We ran ωB97M-V//ωB97X-D3(BJ) on gaseous ZnEt(SMe) (name: ethyl(methanethiolato)zinc) and found that its S 3p AO contribution to the ionized MO (vertical ionization) is 91 %, its H 1s AO contribution to the ionized MO (vertical ionization) is 5 % and its RMS radius of the vertically ionized orbital is 1.5 angstrom.
We ran LAK on r²SCAN geometries on an O atom (bonded to 3 In and 1 Zn; 3.24 Å from the defect) at interstitial H (charge -1; as a hydroxyl; nearest metals Zn at 2.4 Å, Zn at 2.5 Å, Zn at 2.7 Å, In at 3.2 Å and Ga at 3.3 Å) in underdense amorphous InGaZnO4 of density 5.53 g/cm³ (remark: such values missed their lab check; a learned potential made the glass; it may ionize in a larger cell; metals trap two of the electrons, and in HSE06 such forms are almost never as stable as charge +1; includes a lasting rearrangement of the glass) and found that its ¹⁷O quadrupole coupling C_Q (eQV_zz/h) is -2.44 MHz.
When Zr at the Σ7 (321)[-111] symmetric tilt grain boundary in bcc Mo (one solute atom per 0.93 nm²) is calculated with RPBE (remark: only its sign in r2SCAN was checked against measurements), the Rice-Wang change in cleavage work per impurity atom (negative when embrittling), impurity at its minimum-energy site on either cleaved surface is -0.03 eV.
When the reaction CoOBr(g) + e⁻ → CoO⁺(g) + Br(g) + 2e⁻ is calculated with PBE0-D3(BJ)//ωB97X-D3(BJ) (remark: not checked against measurements), the minimum energy thermochemically required for the reaction at 0 K is 12.16 eV.
When the etch step (*O)SiF3 + CH3F(g) → *OCH3 + SiF4(g) (CH3F breaking the last Si-O back bond; once the site has reacted with 2 HF) on α-cristobalite SiO2(101) with 4.9 F per nm² (1.63 nm² cell) is calculated with transition-state theory on ωB97M-V//r²SCAN+rVV10 (remark: r2SCAN+rVV10 missed its lab check on barriers), the log10 of the pseudo-first-order rate constant in s⁻¹ per free site, from the gas at 1 Torr and 25 °C is -41.1, the log10 of the pseudo-first-order rate constant in s⁻¹ per free site, from the gas at 1 Torr and 250 °C is -22.9, the log10 of the pseudo-first-order rate constant in s⁻¹ per free site, from the gas at 1 Torr and 600 °C is -13.0, the log10 of the first-order rate constant in s⁻¹ for reaction of the adsorbed reactant at 25 °C is -36.9, the log10 of the first-order rate constant in s⁻¹ for reaction of the adsorbed reactant at 250 °C is -16.2 and the log10 of the first-order rate constant in s⁻¹ for reaction of the adsorbed reactant at 600 °C is -5.1.
When the gas-phase reaction Si(CH3)3(N(C(CH3)(NCH3))(CH3)) → Si(CH2)(CH3)(N(C(CH3)(NCH3))(CH3)) + CH4 is calculated with transition-state theory on CCSD(T)//PBE0-D3(BJ) with Lindemann falloff (remark: the same calculation in ωB97M-V missed its lab check on main-group rates), the log10(k/s⁻¹) at 300 °C and 100 Pa N2 is -16.8.
We ran transition-state theory on optB88-vdW//r²SCAN+rVV10 on the reaction O-H* + TiCl4 → O-TiCl3* + HCl at a full inhibitor layer of acetic acid (bound by AcOH + OH* → C2H3O2* + H2O; 4.1 per nm²), less one molecule per cell, on amorphous TiO2 with 4.1 OH per nm² (1.46 nm² cell, gas at 10 Pa) (remark: not checked against measurements; one patch of a glass that a learned potential made; with estimated vibrations) and found that its log10 of the net rate per site in s⁻¹ at 150 °C, ignoring competing reactions is 4.3, its log10 of the net rate per site in s⁻¹ at 250 °C, ignoring competing reactions is 4.1 and its log10 of the net rate per site in s⁻¹ at 350 °C, ignoring competing reactions is 3.7.
We ran HSE06 hybrid DFT on Zn on Si's site next to Zn on Si's site in diamond cubic Si (space group Fd-3m) (charge +1, spin 1/2, about C2h symmetry, nucleus: Si with 3 Si at 2.34 to 2.36 Å and 1 Zn at 2.37 Å, with the most spin, mean of 2 alike) (remark: probably depends on the cell's size; sensitive to the k-mesh; the isotropic part lacks core polarization) and found that its isotropic HFCC of ²⁹Si is -31.2 MHz and its silicon-29 dipolar hyperfine coupling constant (A∥ − A_iso)/2 is -15.2 MHz.
We ran DLPNO-CCSD(T)/CBS//B3LYP-D4 plus ωB97M-V/SMD solvation on the conversion of HCl and Ge(OH)2(OGeH3)2 to GeH3(OH) and GeCl(OH)2(OGeH3) in an aqueous medium (non-ionized species at 1 mol·L⁻¹ in pure water, solvent not modeled explicitly) (remark: checked against only a few measurements) and found that its ΔG_rxn at 25 °C is -28.2 kJ/mol.
When wurtzite GaN containing 25 at.% neodymium relative to total cations (0 GPa, Ga36Nd12N48 quasirandom supercell, single configuration) is calculated with r²SCAN+rVV10, the effective coordination number of gallium is 3.9, the d_mean(Ga), bond length is 1.970 angstrom, the effective coordination number of neodymium is 4.0, the d_mean(Nd), bond length is 2.317 angstrom, the effective coordination number of nitrogen is 3.5 and the d_mean(N), bond length is 1.999 angstrom.
When the band of the antisymmetric Ru-N stretch of NH2 bonded to two Ru (one mode per cell) at the reacting site after the step NH3 → NH2* + H* (NH3 dissociates at a bond to H) on clean Ru(0001) (1.0 nm² supercell) is calculated with r²SCAN+rVV10 (remark: the product may have lower forms), the bond length averaged over the stretching bonds is 2.107 angstrom and the bond-projected interatomic force constant in Cartesian coordinates is 7.3 eV/Å².
When the elementary step SiClOH* + * → OH* + SiCl* on Si-terminated Mo3Si(110) is calculated with optB88-vdW//rev-vdW-DF2 (remark: the same calculation in rev-vdW-DF2 missed its lab check), the activation energy from the adsorbed reactant is 0.46 eV.
We ran DFT-LDA on TbScO3 (space group Pnma) and found that its static dielectric constant κ (at 0 K) is 24.2.
We ran r²SCAN ΔSCF on r²SCAN+rVV10 geometries on a C atom (in C7H9Ru; bonded to H, 2 C and Ru; one of 4 alike) of the adsorbed product of the step O-H* + Ru(EtCp)2 → O-Ru(EtCp)* + EtCpH on hydroxylated α-Al2O3(0001) (15.3 bridging OH/nm²) (surface concentration Γ = 0.73 nm⁻²) (remark: its lab check passed, but had no case like this; the product may have lower forms) and found that its binding energy Eb of the carbon 1s level with respect to the vacuum level of the surface without adsorbates (calibrated to one measured line) is 288.44 eV.
We ran harmonic transition-state theory on RPBE//rev-vdW-DF2 on the reaction IrCl3* + Si* → IrCl2* + SiCl* on Ir(111) (remark: the barrier may be too low, as DFT didn't follow the whole path; a lower minimum lies just before the saddle) and found that its log10 k_fwd (s⁻¹ per site, unit coverages) at 200 °C is 11.9, its log10 k_fwd (s⁻¹ per site, unit coverages) at 300 °C is 12.0 and its log10 k_fwd (s⁻¹ per site, unit coverages) at 400 °C is 12.0.
We ran r²SCAN+rVV10 on the reaction Mo(CO)6 → Mo(CO)5* + CO* at a full inhibitor layer of trimethylamine (bound by NMe3 → C3H8N* + ½ H2; 3.4 per nm²) on clean W(110) (1.48 nm² surface unit cell) (remark: other bonds change too; the inhibitors move aside, over an unknown barrier) and found that its Bader charge on the reacting Mo atom in the transition state is 1.24 e and its Bader charge on the reacting C atom in the transition state is -0.38 e.
We ran r²SCAN + transition-state theory with r²SCAN vibrations on Mo5Si3 (space group I4/mcm) (stoichiometric composition) (remark: this method missed its lab check on diffusion in compounds; a lower path may exist) and found that its activation energy for net-transport (non-tracer) diffusion of whole formula units in the basal plane at 300 °C is 5.65 eV, its log10 D of whole formula units (D in cm²/s, net transport, not tracer) at 100 °C, perpendicular to the c axis is -75.4, its log10 D of whole formula units (D in cm²/s, net transport, not tracer) at 300 °C, perpendicular to the c axis is -48.7, its log10 D of whole formula units (D in cm²/s, net transport, not tracer) at 400 °C, perpendicular to the c axis is -41.4, its D0,⟂c(formula unit), net transport, not tracer is 9 cm²/s and its ΔV* of the net-transport diffusivity of whole formula units (not tracer), in the basal plane is 1.31 atomic volumes.
When a Zn-on-C substitution in 4H-SiC (polytype 4H, C h-site, defect charge +1, spin 2S = 3) is calculated with r2SCAN meta-GGA, the on-site force constant of Zn along the softest direction is 15.9 eV/Å², the on-site force constant of Zn along the intermediate principal axis is 16.6 eV/Å² and the on-site force constant of Zn along the stiffest direction is 16.6 eV/Å².
We ran optB88-vdW//rev-vdW-DF2 on *CH3C(CH2)NH → *CH3C(CH2)N + *H on the Ni/Si-terminated NiSi(111) facet (remark: not checked against measurements) and found that its energy of reaction with all species adsorbed separately is -0.12 eV.
When an O atom (bonded to C and Si, and to Ru of the surface) of intact adsorbed Si(OEt)4 on bare RuAl(110) surface (surface concentration Γ = 1.00 nm⁻²) is calculated with PBEsol ΔSCF on r²SCAN+rVV10 geometries (remark: not checked against measurements; at best metastable, as a reacted form is lower), the core-level O 1s binding-energy shift (relative to O bonded to C and Si in gaseous Si(OEt)4, after adding the adsorbate-free surface's work function) is -0.80 eV.
We ran optB88-vdW on rev-vdW-DF2 geometries on an ordered monolayer of the thiol C10H5F17S (R-SH → RS* + ½ H2, R = 1H,1H,2H,2H-perfluorodecyl) on clean Au(111) (3.43 molecules/nm², 1 per cell) (remark: not checked against measurements; without the metal adatoms that real thiolates bind; without the herringbone reconstruction) and found that its reaction energy per molecule relative to the uncoated surface and gas-phase molecules (negative = favorable) is -1.68 eV.
When an O atom (neighbours Zn at 1.93 Å (which has 4 O), Zn at 2.01 Å (4 O), Zn at 2.03 Å (4 O), In at 2.11 Å (5 O)) in In-Ga-Zn oxide (amorphous, 1:1:2 metal atomic ratio) (defect-free, melt-quenched sample 2) is calculated with LAK ΔSCF on r²SCAN geometries (remark: not checked against measurements; a learned potential made the glass), the O 1s core-level shift (CLS) from the mean O binding energy in the pristine film is 0.24 eV.
We ran DD-PBE0 on Cl_O in amorphous Ga-Zn oxide (Ga:Zn = 2:1) (O site with O–Ga bonds of 1.84, 1.86 and 1.87 Å before defect formation, εF at the CBM, μ = ½E(Cl2) and ½E(O2)) (remark: a learned potential made the glass; not checked against measurements; one site in one model; the ion has left its site, so it's more like an interstitial near a neutral vacancy) and found that its E^f (q = -1) is 2.10 eV.
We ran unimolecular rate theory on r²SCAN-D4//PBE0-D3(BJ) on gaseous TaI3 (10 Pa in 100 Pa N2) (remark: the same calculation in ωB97M-V missed its lab check on main-group rates; a ground state's spin is unsure) and found that its log10 of the upper limit to the total single-step unimolecular decomposition rate in s⁻¹ at 100 °C is -30.4, its log10 of the upper limit to the total single-step unimolecular decomposition rate in s⁻¹ at 200 °C is -21.4, its log10 of the upper limit to the total single-step unimolecular decomposition rate in s⁻¹ at 300 °C is -15.6 and its log10 of the upper limit to the total single-step unimolecular decomposition rate in s⁻¹ at 400 °C is -11.6.
We ran r2SCAN meta-GGA on a pair made of a C-on-O substitution and interstitial H in baddeleyite-type HfO2 (4-coordinate O site, mean O–Hf bond length 2.20 Å, spin-only moments 1 μB (charge -2) and 0 μB (charge -3)) (remark: one charge is never the lowest (negative U); the pair isn't bound at some charges) and found that its configuration coordinate displacement ΔQ for the -2/-3 transition is 2.42 amu^½ Å and its largest atomic displacement between the -2 and -3 charge states is 0.10 angstrom.
When the gas-phase reaction Zr(NMe2)(OMe)3 → ZrH(OMe)3 + MeN=CH2 is calculated with PBE0-D3(BJ) (remark: not checked against measurements), the ΔrH(298 K) is 196.8 kJ/mol and the ΔS_rxn at 298 K and 1 bar is 155 J/(mol K).
We ran DFT-LDA on a 5-layer stack of BN in Ab Ba Ac Cb Bc stacking (stacking listed bottom to top, anions in uppercase) (remark: not checked against measurements) and found that its ΔV (electrostatic potential averaged over atomic sites, layer 2 − layer 1, counted from the bottom) is 19.6 mV, its ΔV (electrostatic potential averaged over atomic sites, layer 3 − layer 2, counted from the bottom) is 145.4 mV, its ΔV (electrostatic potential averaged over atomic sites, layer 4 − layer 3, counted from the bottom) is 145.3 mV and its ΔV (electrostatic potential averaged over atomic sites, layer 5 − layer 4, counted from the bottom) is -12.8 mV.
When H interstitial in amorphous In-Ga-Zn-O (In:Ga:Zn = 2:1:1) is calculated with HISS (remark: a learned potential made the glass; not checked against measurements), the σ[ε(+1/-1)] across samples (lowest-energy site for each q, only the hydride for q = -1) is 0.13 eV.
When a Zn atom (neighbours O at 1.92, 1.92 and 2.01 Å; nearest metal Zn at 2.53 Å; 2.18 Å from the defect) at an O vacancy (charge +1; the missing O was bonded to 5 Zn; nearest metals Zn at 2.2 Å, Zn at 2.2 Å, Zn at 2.3 Å, Zn at 2.4 Å and Zn at 2.7 Å) in amorphous Ga-Zn oxide (Ga:Zn = 1:5) is calculated with LAK on r²SCAN geometries (remark: not checked against measurements; a learned potential made the glass; it may ionize in a larger cell; the isotropic part lacks core polarization; this form is never the stable one in HSE06), the isotropic ⁶⁷Zn hyperfine coupling constant is 147 MHz, the ⁶⁷Zn hyperfine principal value (smallest in magnitude) is 136 MHz, the zinc-67 principal hyperfine parameter A of intermediate magnitude is 139 MHz and the ⁶⁷Zn HFC tensor principal value of greatest magnitude is 167 MHz.
When the surface reaction (CH3)3CN(ad) → CH3C(CH2)(CH3)N(ad) + H(ad) on the Si termination of tetragonal MoSi2(112) in the presence of preadsorbed Si (16.9 atoms per nm²) (1.24 nm² surface supercell) is calculated with r²SCAN+rVV10//rev-vdW-DF2 (remark: the same calculation in rev-vdW-DF2 missed its lab check on clean surfaces' barriers; the surface itself rearranges; the layer rearranges into a lower form than its reference; the layer has a lower arrangement that the search missed; counts from the reactant's rearranged layer), the activation energy from the adsorbed reactant is 2.16 eV and the reverse Ea relative to isolated adsorbed products is 2.92 eV.
When oxygen-deficient antipolar Pbca HfO2 with cation fractions of 6.25% Al and 3.12% Si compensated by vacancies at 1.56% of the oxygen positions (0 GPa, Hf29Al2SiO63 quasirandom supercell, single configuration) is calculated with r²SCAN+rVV10 (remark: not checked against measurements), the minimum pseudocubic lattice parameter is 4.987 angstrom, the intermediate axis length of the pseudocubic unit cell is 5.030 angstrom and the longest cell edge in the pseudocubic setting is 5.164 angstrom.
When the S-doped Σ7(111) twist grain boundary in fcc Cu (areal solute density 1/1.16 nm⁻²) is calculated with DFT (PBEsol) (remark: only its sign in r2SCAN was checked against measurements), the Rice-Wang change in cleavage work per impurity atom (negative when embrittling), impurity at its minimum-energy site on either cleaved surface is -1.47 eV.